First-principles data

HSE06 hybrid DFT gives the (110) surface of Ba2CuF6 (Cmce) (ending in F over Ba, from the bulk band edges) an ionization potential of 6.9 eV.

r2SCAN meta-GGA gives monoclinic Sr<sub>2</sub>BN<sub>2</sub>I (10-1) (No. 11) (top layer 2 I, then Sr, from the bulk band edges) an ionization potential of 5.3 eV.

r²SCAN+rVV10 gives wurtzite MgTe (21-30) (top layer MgTe, then MgTe, from the bulk band edges) an ionization potential of 6.2 eV.

r²SCAN+rVV10 predicts that monoclinic Bi<sub>2</sub>In<sub>4</sub>S<sub>9</sub> (101) (No. 11) (top layer Bi, then S, from the bulk band edges) has an ionization potential of 5.4 eV.